DFT results

W4Ta5 in I4/mmm | DFT (r2SCAN) | a: 9.729 angstrom | c: 3.225 angstrom | ρ_calc: 17.84 g cm⁻³ | mean nearest-neighbour (NN) spacing: 2.767 angstrom | shortest interatomic contact: 2.750 angstrom